Calculated properties

Q: What does r2SCAN+rVV10 give for the interface between Au(001) and TaN-ended Ta2N(−12−11)?
A: The work of separation is 3.53 J m-2, the adhesion work (no more than twice the surface energy of the metal) is 2.79 J m-2, the wetting angle is 0 ° and the film–substrate separation is 2.06 Å.

Q: What does r2SCAN+rVV10 give for a cubic K2Se(110)/chalcopyrite CuBS2(101) junction?
A: The work of separation is 0.74 J m-2, the minimum interfacial distance is 2.35 Å and the interface dipole is -1.55 eV.